First-principles data

interstitial Ga near the interface of amorphous HfO2 on amorphous In3GaZn2O8 (3.5 Å into the amorphous HfO2 from interface 1, bonded to 5 O at charge +3, bonded to 1 Hf + 3 O at charge +1) was studied in TASK (remark: one site in one model; a metastable level in HSE06; not converged with the cell's size; the same calculation in HSE06 missed its lab check), where its transition level above valence band of amorphous In3GaZn2O8 (+2/+1) equals 1.71 eV.